Within PBE+D3(BJ), an antimony atom occupying a germanium lattice site in Sn2GeSi (space group No. 25) (12.5% Sb-doped) is found to have a DOS within ~0.4 eV of E_F of 0.134 states/eV per atom.
Within LAK, the (001) surface of GeSiO4 (space group P21/c) (4.7 Å film) is found to have an ionization energy of 8.76 eV.